DFT results

formula  space group  case  method  remark  V/N [Å³/atom]
rhombohedral AgSbTi2O6  #146  biaxially strained by -1.5% in the (0001) plane  MACE-MPA-0 (machine-learned potential)  doubtful: it relaxed to a cell whose proportions differ from the given one's by over 8%  15